Computed values

Formula & Space group & Functional & Result & measured \\
\hline
PdSe & P6$_3$/mmc & DFT (r2SCAN) & calculated density 8.355 g cm⁻³; average distance from each atom to its closest neighbor 2.645 Å; length of lattice vector a 3.834 Å; unit-cell parameter c 5.790 Å; mean distance d$_{avg}$ of the 6 nearest atoms from the Se site 2.645 Å & PdSe (P42/m): density 7.8 g/cm³ \\
TiCu$_2$Al & Pm$\bar{3}$m & DFT (r2SCAN) & calculated density 6.167 g cm⁻³; average distance from each atom to its closest neighbor 2.549 Å; length of lattice vector a 6.014 Å & - \\
La$_2$Pt$_4$InPb$_3$ & P$\bar{4}$m2 & DFT (r2SCAN) & calculated density 12.36 g cm⁻³; average distance from each atom to its closest neighbor 2.848 Å; length of lattice vector a 4.732 Å; unit-cell parameter c 10.77 Å; mean distance between the Pb site and its first-shell neighbors 2.722 Å & - \\
Sc$_3$CoCd & P6$_3$/mmc & DFT (r2SCAN) & calculated density 4.849 g cm⁻³; average distance from each atom to its closest neighbor 2.614 Å; length of lattice vector a 6.869 Å; unit-cell parameter c 5.132 Å; mean distance d$_{avg}$ of the 12 nearest atoms from the Cd site 3.300 Å & - \\